* trigonal Ge5Si3 in No. 156, neutral Si vacancy defect (VSi) (site 2 of 3), 32-atom cell: DFT-PBE net magnetic moment of the simulation cell (spin only) 0.001 μB, max. atomic spin moment m_s 0.000 μB
* Li4PbSe2I2 in P4/mmm, neutral Pb vacancy, 36-atom cell: DFT-PBE (remark: doubtful: the moment doesn't fit the electron count, so bands are partly filled on this k-mesh) net magnetic moment of the simulation cell (spin only) 0.903 μB, max. atomic spin moment m_s 0.206 μB
* AsGeSe, neutral antisite As on the Ge sublattice (AsGe) (site 1 of 2) in a sheet, 24-atom cell: DFT-PBEsol (remark: doubtful: the moment doesn't fit the electron count, so bands are partly filled on this k-mesh) net magnetic moment of the simulation cell (spin only) 0.501 μB, max. atomic spin moment m_s 0.038 μB
* GaP in P3m1, Si substituting for P, 1 in 18: DFT-HSE06 (remark: doubtful) net magnetic moment of the simulation cell (spin only) 1 μB
* ScZnInO4 in R3m, Al substituting for Zn, 1 in 4: DFT-HSE06 (remark: doubtful) net magnetic moment of the simulation cell (spin only) 0.245 μB, max. atomic spin moment m_s 0.041 μB
* rhombohedral AlGaP2 in No. 160, substitutional Cd on the Al site (CdAl) (site 2 of 2), 1 in 8: DFT (LDA) (remark: doubtful) net magnetic moment of the simulation cell (spin only) 0.491 μB, max. atomic spin moment m_s 0.045 μB
* trigonal tritin tetranitride in No. 159, substitutional C on the N site (CN) (site 4 of 4), 1 in 16: DFT-r2SCAN net magnetic moment of the simulation cell (spin only) 1 μB, max. atomic spin moment m_s 0.426 μB
* wurtzite GaN in P63mc, Zn substituting for Ga, 1 in 18: DFT-PBEsol (remark: doubtful) net magnetic moment of the simulation cell (spin only) 0.306 μB, max. atomic spin moment m_s 0.035 μB
* trigonal Ge5SiSn2 in No. 156, substitutional In on the Sn site (InSn) (next to 1 Ge and 3 Si), 25% In: DFT-PBEsol (remark: doubtful: the smearing may have much effect on the result) net magnetic moment of the simulation cell (spin only) 0.170 μB, max. atomic spin moment m_s 0.026 μB
* RbMg2AsSe in I-4m2, neutral Rb interstitial, under -1% of biaxial strain in the (001) plane (on the ordered crystal's own axes), 25-atom cell: AM05 (remark: doubtful) net magnetic moment of the simulation cell (spin only) 0.007 μB, max. atomic spin moment m_s 0.000 μB
* hexagonal trilithium phosphide, substitutional Zn on the Li site (ZnLi) (9-fold site), under +2% of biaxial strain in the (0001) plane, 1 in 54: DFT-r2SCAN (remark: doubtful) net magnetic moment of the simulation cell (spin only) 0.250 μB, max. atomic spin moment m_s 0.015 μB
* rhombohedral CsI2Rb in No. 166, neutral Rb vacancy defect (VRb), 28-atom cell: DFT-PBE (remark: doubtful) net magnetic moment of the simulation cell (spin only) 0.952 μB